Simulation summary

When a Zn atom (bonded to 4 O; 3.30 Å from the defect) at an O vacancy (charge 0; the missing O was bonded to 1 In and 3 Zn; nearest metals Zn at 1.6 Å, In at 1.7 Å, Zn at 1.8 Å, Zn at 2.8 Å and Zn at 3.3 Å) in amorphous-phase InGaZnO$_4$ is calculated with r2SCAN (remark: not checked against measurements; a learned potential made the glass; includes a lasting rearrangement of the glass; with the core hole its sign may differ), the initial-state zinc 1s core-electron binding energy minus its mean value in the film without defects is -0.02 eV and the Zn 1s BE shift (initial state only, same atom, defective minus pristine) is -0.04 eV.